Computed values

- IrPtNiAl<sub>3</sub> (No. 99): PET-OMat-S (machine-learned potential) bulk modulus 186 GPa